r2SCAN gives orthorhombic GaIn3Nb12 in Pmmm an EFG Vzz (Ga) of -1.85 ×10²¹ V/m², an EFG asymmetry parameter η at the Ga site of 0.40, a magnitude of CQ(Ga) of 7.65 MHz and a highest zero-field quadrupole resonance frequency of the Ga nuclei of 3.92 MHz. r2SCAN predicts that tetragonal Zn2HfSi in P4/mmm has an EFG Vzz (Hf) of -2.34 ×10²¹ V/m², an EFG asymmetry parameter η at the Hf site of 0.00, a magnitude of CQ(Hf) of 191 MHz, a highest zero-field quadrupole resonance frequency of the Hf nuclei of 40.8 MHz, an EFG Vzz (Zn) of 4.68 ×10²¹ V/m² and an EFG asymmetry parameter η at the Zn site of 0.94. r2SCAN predicts that tetragonal Ru2LaB2 in I4/mmm has an EFG Vzz (La) of -28.0 ×10²¹ V/m², an EFG asymmetry parameter η at the La site of 0.00, a magnitude of CQ(La) of 139 MHz, a highest zero-field quadrupole resonance frequency of the La nuclei of 29.8 MHz, an EFG Vzz (Ru) of 15.7 ×10²¹ V/m² and an EFG asymmetry parameter η at the Ru site of 0.00. r2SCAN predicts that HfZr2N3 in Immm has an EFG Vzz (Hf) of 6.08 ×10²¹ V/m², an EFG asymmetry parameter η at the Hf site of 0.34, a magnitude of CQ(Hf) of 495 MHz, a highest zero-field quadrupole resonance frequency of the Hf nuclei of 105 MHz, an EFG Vzz (Zr) of -1.54 ×10²¹ V/m² and an EFG asymmetry parameter η at the Zr site of 0.39. r2SCAN+rVV10 predicts that tetragonal Ca2Ba2P2Se in I4/mmm has an EFG Vzz (Ba) of -16.7 ×10²¹ V/m², an EFG asymmetry parameter η at the Ba site of 0.00, a magnitude of CQ(Ba) of 95.0 MHz, a highest zero-field quadrupole resonance frequency of the Ba nuclei of 47.5 MHz, an EFG Vzz (Ca) of -5.97 ×10²¹ V/m² and an EFG asymmetry parameter η at the Ca site of 0.27. r2SCAN predicts that monoclinic Ga4Fe2Hf3 in C2/m has an EFG Vzz (Fe) of 6.81 ×10²¹ V/m² and an EFG asymmetry parameter η at the Fe site of 0.30. r2SCAN gives monoclinic SnNi2Y4Ge4 in C2/m an EFG Vzz (Ni) of -2.08 ×10²¹ V/m², an EFG asymmetry parameter η at the Ni site of 0.67, a magnitude of CQ(Ni) of 8.16 MHz, a highest zero-field quadrupole resonance frequency of the Ni nuclei of 4.37 MHz, an EFG Vzz (Sn) of -19.4 ×10²¹ V/m² and an EFG asymmetry parameter η at the Sn site of 0.27. r2SCAN gives NiPt6Ag in P4/mmm an EFG Vzz (Ni) of 6.92 ×10²¹ V/m², an EFG asymmetry parameter η at the Ni site of 0.00, a magnitude of CQ(Ni) of 27.1 MHz, a highest zero-field quadrupole resonance frequency of the Ni nuclei of 13.5 MHz, an EFG Vzz (Ag) of 0.86 ×10²¹ V/m² and an EFG asymmetry parameter η at the Ag site of 0.00. r2SCAN predicts that tetragonal In3AgZr12 in P4/mmm has an EFG Vzz (Ag) of -0.40 ×10²¹ V/m² and an EFG asymmetry parameter η at the Ag site of 0.00. r2SCAN gives orthorhombic Rh6CrMg5 in Immm an EFG Vzz (Cr) of -0.17 ×10²¹ V/m², an EFG asymmetry parameter η at the Cr site of 0.36, a magnitude of CQ(Cr) of 0.606 MHz and a highest zero-field quadrupole resonance frequency of the Cr nuclei of 0.310 MHz. r2SCAN gives Ti12Sn3Bi in Pmmm an EFG Vzz (Bi) of 3.39 ×10²¹ V/m², an EFG asymmetry parameter η at the Bi site of 0.29, a magnitude of CQ(Bi) of 34.6 MHz and a highest zero-field quadrupole resonance frequency of the Bi nuclei of 5.73 MHz. r2SCAN gives tetragonal SrBaCl2F2 in P4mm an EFG Vzz (Ba) of -2.09 ×10²¹ V/m², an EFG asymmetry parameter η at the Ba site of 0.00, a magnitude of CQ(Ba) of 11.9 MHz, a highest zero-field quadrupole resonance frequency of the Ba nuclei of 5.95 MHz, an EFG Vzz (Sr) of 1.90 ×10²¹ V/m² and an EFG asymmetry parameter η at the Sr site of 0.00. r2SCAN predicts that tetragonal PdNiLaSbAs in P4/nmm has an EFG Vzz (As) of -8.86 ×10²¹ V/m², an EFG asymmetry parameter η at the As site of 0.00, a magnitude of CQ(As) of 66.6 MHz and a highest zero-field quadrupole resonance frequency of the As nuclei of 33.3 MHz. r2SCAN gives rhombohedral Al2InZnY4 in R-3m an EFG Vzz (Zn) of 0.50 ×10²¹ V/m², an EFG asymmetry parameter η at the Zn site of 0.00, a magnitude of CQ(Zn) of 1.47 MHz, a highest zero-field quadrupole resonance frequency of the Zn nuclei of 0.440 MHz, an EFG Vzz (In) of -0.57 ×10²¹ V/m² and an EFG asymmetry parameter η at the In site of 0.00. r2SCAN+rVV10 gives monoclinic Na2RbTe2 in P21/m an EFG Vzz (Rb) of 2.41 ×10²¹ V/m², an EFG asymmetry parameter η at the Rb site of 0.41, a magnitude of CQ(Rb) of 7.78 MHz and a highest zero-field quadrupole resonance frequency of the Rb nuclei of 4.00 MHz. r2SCAN predicts that hexagonal Bi2InZr6 in P-62m has an EFG Vzz (In) of -9.15 ×10²¹ V/m², an EFG asymmetry parameter η at the In site of 0.00, a magnitude of CQ(In) of 171 MHz, a highest zero-field quadrupole resonance frequency of the In nuclei of 28.5 MHz, an EFG Vzz (Bi) of 11.9 ×10²¹ V/m² and an EFG asymmetry parameter η at the Bi site of 0.00.